When LuCoC2 (lutetium cobalt carbide) in Amm2 (r2SCAN structure, axes a < b < c) is calculated with DFT-HSE06, the product of bulk resistivity and electron mean free path for current along a, with constant mean free path is 21.3 ×10⁻¹⁶ Ω m², the b-axis ρ₀λ figure of merit in the constant-mean-free-path approximation is 39.0 ×10⁻¹⁶ Ω m², the (ρ₀λ)_c, constant mean free path is 42.5 ×10⁻¹⁶ Ω m² and the resistivity scaling figure of merit ρλ (constant-λ approximation, from orientation-averaged σ) is 31.2 ×10⁻¹⁶ Ω m².
We ran ωB97X-D3(BJ) on gaseous SnCl3(OH) (name: trichloro(hydroxo)tin) and found that its smallest tin–chlorine internuclear separation (central atom to ligand) is 2.276 Å, its max. central atom-ligand distance d(Sn-Cl) is 2.286 Å, its internuclear separation R(Sn–O) is 1.929 Å, its smallest angle subtended at tin by two bonded chlorine atoms is 109 deg, its maximum Cl–Sn–Cl valence angle is 110 deg and its minimum Cl-Sn-O angle is 109 deg.
When interstitial H at the coincidence interface of Pnma NiSi(010) with two sheets of graphene (one solute atom per 1.13 nm², matched at 4:21 surface cells, rotated by 12.6°, graphene strained by 2.4% and 1%) is calculated with rev-vdW-DF2 (remark: the same calculation in r2SCAN missed its lab check; an idealized interface, with no sites tried inside the graphene), the change in ideal work of separation per segregant atom, Rice-Wang thermodynamic model, segregant on the NiSi fracture surface (negative if embrittling) is -0.05 eV.
When CHCCCCH/Mo(110) is calculated with optB88-vdW//rev-vdW-DF2 (remark: the same calculation in rev-vdW-DF2 missed its lab check), the formation energy with CH4(g) and H2(g) as reference states is 4.70 eV.
When wurtzite GaN co-doped with Be (4.17% of cation sites) and Ti (4.17% of cation sites) (stress-free, one quasi-random Ga44Be2Ti2N48 cell) is calculated with r2SCAN+rVV10 (remark: not checked against measurements), the longitudinal wave velocity along the c axis at constant electric displacement is 8.14 km/s.
When zinc blende Al0.67Sc0.33N doped with 16.7% La on the cation sites (stress-free, one quasi-random Al24Sc16La8N48 cell) is calculated with HSE06 on r2SCAN+rVV10 geometries (remark: not checked against measurements), the energy relative to the wurtzite phase is 127.1 meV per formula unit.
When an interstitial Cu atom complexed with Al incorporated on the Si sublattice in alpha-quartz SiO2 in P3221 (charge -1, spin 1/2, about C2 symmetry, nucleus: Si with 4 O at 1.65 to 1.72 Å and 1 Cu at 2.30 Å, 2.3 Å from the atom with the most spin) is calculated with DFT-HSE06 (remark: this charge is never the stable one; the isotropic part lacks core polarization), the ²⁹Si Fermi contact term is -335 MHz and the ²⁹Si anisotropic HFCC A_aniso (A∥ = A_iso + 2A_aniso) is -22.5 MHz.
When an O atom (bonded to 2 Ga and 1 Zn; 3.12 Å from the defect) at an O vacancy holding two H (charge +2; as one H on metal and a hydroxyl; the missing O was bonded to 2 In and 1 Ga; nearest metals Ga at 1.8 Å, In at 2.3 Å, In at 2.4 Å, Ga at 3.2 Å and In at 3.4 Å) in reduced-density amorphous InGaZnO4 (ρ = 5.24 g cm⁻³) is calculated with DFT-r2SCAN (remark: not checked against measurements; a learned potential made the glass; without the cell's charged background, about 0.2 eV higher per unit of positive charge; with the core hole its sign may differ), the O 1s XPS binding energy shift (initial-state approximation) referenced to the mean of all O sites in the defect-free film is 0.21 eV and the O 1s binding energy shift in the initial-state approximation, relative to the same atom without the defect is 0.63 eV.
When the reaction SiCl3OC(CH3)(CHC(CH3)(O))* → SiCl2OC(CH3)(CHC(CH3)(O))* + Cl* on Si-terminated MnP-type RhSi(011) (axes b < a < c) is calculated with r2SCAN+rVV10//rev-vdW-DF2 (remark: not checked against measurements; a lower, chelated state may have been missed), the energy of reaction with all species adsorbed separately is -1.37 eV.
We ran LC-ωPBE-D3(BJ)/SMD//B3LYP-D4 on boron–fluorine bond rupture by water in [B(OH)F2–F]⁻(aq) (3 further explicit waters, in pure water, dissociative path) (remark: this method missed its lab check; no saddle was found, so a constrained structure stands in for it) and found that its Gibbs energy of the first transition state relative to the separated reactants (B-F breaks, 25 °C) is 95.2 kJ/mol.
We ran r2SCAN+rVV10 on Ca replacing Ba at the 180° (100) DW in tetragonal-phase BaTiO3 (with a and b clamped to SrTiO3, charge 0, defect at (0, 0, 0) of the non-polar parent's cell, one defect per 65 Å² of wall) and found that its distance from Ca to its nearest bonded neighbour at the lowest-energy domain-wall site is 2.47 Å, its Ca Bader charge at the energetically favored wall site is 1.63 e, its minimum Ca bond length in the lower-energy domain is 2.47 Å and its QTAIM (Bader) net charge of Ca in its favored domain is 1.63 e.
When an O atom (bonded to 2 Hf at 1.89 to 2.07 Å with an angle of 144°; 0.0 Å from the defect's centre; 2.0 Å into the amorphous HfO2 from the interface) at an O dangling bond (backed by one Hf) (charge -1; 2.0 Å into the amorphous HfO2 from the interface) in a stack of amorphous HfO2 on monolayer MoS2 is calculated with HSE06 ΔSCF on HSE06+D3(BJ) geometries (remark: atoms' shifts narrowly missed their lab check; one small model of the interface), the O 1s binding energy shift relative to the average inside the defect-free amorphous HfO2 is -1.46 eV.
When Sc-substituted polar orthorhombic ZrO2 with Sc on 6.25% of cation sites and 1.56% of the O sites vacant to compensate it ((111) film at +1% biaxial strain, one quasi-random Zr30Sc2O63 cell, lowest unconstrained path found for polarization reversal in 32 formula units) is calculated with r2SCAN+rVV10 (remark: not checked against measurements), the transition-state energy for polarization switching, relative to the initial polar state is 26.1 meV per formula unit.
We ran DFT-r2SCAN on a Zn atom (bonded to 4 O and 1 H; to 4 O without the defect; 1.83 Å from the defect) at interstitial H (charge -1; as H on metal; nearest metals Zn at 1.6 Å, Zn at 1.8 Å, Zn at 1.8 Å, Zn at 2.5 Å and Zn at 3.3 Å) in In-Zn-O in the amorphous phase (In:Zn at. ratio 1:3) (remark: not checked against measurements; a learned potential made the glass; usually not the lowest form at this charge; without the cell's charged background, about 0.2 eV higher per unit of positive charge; with the core hole its sign may differ) and found that its Zn 1s XPS binding energy shift (initial-state approximation) referenced to the mean of all Zn sites in the defect-free film is 0.25 eV and its Zn 1s binding energy shift in the initial-state approximation, relative to the same atom without the defect is -0.10 eV.
When the first saddle point on the reaction path for Si–N bond breaking by water with H3PO4 assistance in the water-solvated SiN_x model cluster Si(NH2)(OH)2-N(SiH3)2 (3 further explicit waters, etchant at 1 mol/L, associative path; at this point: Si-O forms) is calculated with B3LYP-D4/C-PCM, the r(Si–N_leaving) is 1.709 Å, the modulus of the imaginary frequency ωi is 108 1/cm, the Si···O distance for the bond being formed is 2.449 Å and the bond angle between the attacking and departing groups is 88 deg.
When B2H6 adsorbed on bare CoSi2(111), ending in a Si-Co-Si trilayer (coverage 0.91 per nm², intact) is calculated with r2SCAN+rVV10 (remark: at best metastable, as a reacted form is lower in r2SCAN+rVV10), the smallest interatomic distance between non-bonded adsorbate B and surface Si atoms is 3.67 Å and the largest change in B-H bond length on adsorption is 0.004 Å.
We ran DD-RSH-CAM on interstitial Ti in alpha-Ga2O3 in R-3c (remark: a lower state may be missing; less sure for a partly filled d or f shell; the host's gap may be too wide; this method missed its lab check) and found that its charge-state transition level (3+/2+) referenced to the VBM is 4.83 eV and its charge-state transition level (3+/2+) under the CBM is 1.07 eV.
When an isolated neutral Ge–Sr atom pair (lowest electronic state found, head-on collision, by centre-of-mass energy) is calculated with scalar-relativistic LDA (remark: not checked against measurements), the apsis of the collision at 1 eV is 2.092 Å, the apsis of the collision at 3 eV is 1.917 Å, the apsis of the collision at 10 eV is 1.652 Å, the apsis of the collision at 30 eV is 1.386 Å, the apsis of the collision at 100 eV is 1.091 Å and the apsis of the collision at 300 eV is 0.835 Å.
When the gas-phase dissociative electron attachment e⁻ + SbH2(OEt) → SbH(OEt)⁻ + H is calculated with PBE0-D3(BJ)//ωB97X-D3(BJ) (remark: not checked against measurements), the reaction threshold energy from thermochemistry at 0 K is 1.45 eV.
When an O atom (bonded to 1 Ga and 3 Zn; 3.85 Å from the defect) at interstitial H (charge +1; as a hydroxyl; nearest metals Ga at 2.3 Å, Zn at 2.4 Å, Ga at 3.3 Å, Zn at 3.3 Å and Zn at 3.4 Å) in amorphous 1:3:2 indium-gallium-zinc oxide is calculated with LAK on r2SCAN geometries (remark: such values missed their lab check; a learned potential made the glass; the sign means little, as η is near 1), the C_Q(¹⁷O) is 1.83 MHz.
We ran PBEsol ΔSCF on HSE06 geometries on an O atom (bonded to 1 Al at 1.80 Å and 2 In at 2.05 to 2.13 Å; 0.2 Å into the InAs from the interface) in a stack of Al2O3 on In-terminated InAs(001) (remark: atoms' shifts narrowly missed their lab check; one small model of the interface; includes this model's interface dipole) and found that its ΔBE(O 1s) vs. the amorphous Al2O3 interior mean is -1.24 eV, its initial-state contribution to the O 1s core-level shift relative to the mean line inside the amorphous Al2O3 is 0.06 eV and its O 1s final-state shift vs. the mean BE inside the a-Al2O3 layer is -1.30 eV.
We ran DFT-r2SCAN on Al incorporated on the La sublattice in hexagonal La2O3 (net spin 1 μB at charge +1 and 0 μB at charge 0) (remark: such energies were too low in their lab check) and found that its vertical emission energy for radiative electron capture at charge state +1 is 3.24 eV.
When fluorine substituting for oxygen in amorphous indium gallium zinc oxide (In:Ga:Zn = 4:1:1) (mean over sites, Fermi level at the conduction band minimum, against ½F2 and ½O2) is calculated with DFT-r2SCAN (remark: a learned potential made the glass; not checked against measurements; the sites that gave a value needn't be typical; some sites trap no further electrons; some of its traps are shallow in r2SCAN, and may ionise in a larger cell), the energy of formation for charge state -1 is 1.26 eV.
When Nb on Mg's site in MgO in Fm-3m (in its lowest form at each charge) is calculated with DFT-HSE06 (remark: not checked against measurements), the linear strain dependence of the formation energy under in-plane biaxial tension on (001), defect charge +3, Fermi level pinned at the valence band edge is -166 meV/% and the slope of defect formation energy vs. tensile strain, uniaxial stress along [110], charge +3, Fermi level at the valence band edge is -79 meV/%.